Computed values

Calculations on a neutral S atom on N's site in H-covered GaN(000-1) (H on three top atoms in four, 1.05 nm² cell) with r²SCAN+rVV10 (remark: includes a rearrangement of the surface; its electronic state is in doubt; the polar slab has an unscreened field) yield a Bader charge of the S atom (in the top atomic layer (a covered site)) of -1.00 e.